According to PBEsol+D3(BJ), C22Br14 (#12) (remark: doubtful) has a hole mass (harmonic mean over directions) of 2.330 m_e.
At the PBEsol level, G-phase MnAl12 (-1.5% isotropic strain within the (001) plane) shows a computed band gap of 0.00 eV.
At the LDA level, TaCuAl (#74) (remark: doubtful: it includes the strain energy of another functional's geometry) shows an energy of formation of -0.27 eV per atom.
At the LDA level, Ir2CuAl4 (#166) (remark: doubtful: it includes the strain energy of another functional's geometry) shows an energy of formation of -0.69 eV per atom.